4H-AgI, isolated sheet, layer count 1 by HSE06+D3 => average electron effective mass 0.36 m0
NaAgIn2Te4 in I-42m by LDA (remark: doubtful: the gap is so narrow that the bands may be inverted) => average electron effective mass 0.05 m0
K2HfHF5 in Amm2 by GGA-PBEsol => average electron effective mass 1.66 m0
Hf2ZrS3Se3 in Cm by BEEF-vdW (remark: doubtful) => average electron effective mass 0.54 m0